{"formula": "slab model of the monoclinic HfO₂ (111) surface (P21/c, free-standing, 5 cation layers)", "case": "4 H₂O adsorbed on each surface per 49 Å² cell", "xc": "one-shot HSE06 on r2SCAN+rVV10 orbitals and geometries", "remark": "not checked against measurements; sensitive to the arrangement of H", "ΔIP vs. bare film (bulk VBM reference, mean of both surfaces) [eV]": -1.06}
{"formula": "free-standing rs-MgO(100) (bulk space group Fm-3m, thickness of 8 cation layers)", "case": "(2×2) cell, 2 H₂O(ads)/35 Å² on each side", "xc": "one-shot HSE06 on r2SCAN+rVV10 orbitals and geometries", "remark": "not checked against measurements; sensitive to the arrangement of H", "ΔIP vs. bare film (bulk VBM reference, mean of both surfaces) [eV]": 0.18}